DFT results

formula, space group, case, method, calculated VBM–CBM gap [eV]
hexagonal ordered ScTe0.5Se0.5, #187, -, HISS, 0.00
NaAlSe2, C2/m, "(001) surface, 16.9 Å film", hybrid DFT (HSE06), 3.63
monoclinic yttrium nickel fluoride Y2NiF8, #12, -, HSEsol, 6.00
(100)-oriented tetragonal CaCu2GeS4 surface, #121, 14.5 Å slab, DFT (r2SCAN), 1.52
tetragonal Ca-Sc-Pd compound CaSc2Pd2, #127, -, HISS, 0.00
tetragonal lanthanum palladium nitride La2PdN2, #139, -, hybrid DFT (HSE06), 0.65
HfCu2In, Fm-3m, "(110) surface, 4.5 Å film", BEEF-vdW, 0.00
(110)-oriented monoclinic Ba-Pd-Zn compound Ba3Pd2Zn4 surface, #12, 8.3 Å slab, DFT (r2SCAN), 0.00
marrite (AgPbAsS3), -, "(001) facet, 7.3 Å slab", DFT (r2SCAN), 1.64
tetragonal Ca-Rh compound Ca2Rh, #140, -, hybrid DFT (HSE06), 0.00
(100)-oriented tetragonal LaPdGeN surface, #129, 5.9 Å slab, vdW-DF-cx, 0.00
(100)-oriented monoclinic Sr-Ca-Ag compound SrCa4Ag2 surface, #11, 7.7 Å slab, hybrid DFT (HSE06), 0.00